Calculations on P substituting for Ru at the coincidence interface of RuAl(110) with Si-terminated 3C-SiC(111) (one solute atom per 1.64 nm², matched at 13:20 surface cells, rotated by 16.1°, SiC strained by 0.8% and -1.3%) with r2SCAN (remark: not checked against measurements; an idealized interface, with no sites tried inside the SiC; the host has moments that may be an artifact; includes a transfer of charge that parted faces wouldn't have) yield an energy of segregation to the SiC free surface created by fracture, from a substitutional site in bulk RuAl (negative if exothermic) of -2.54 eV.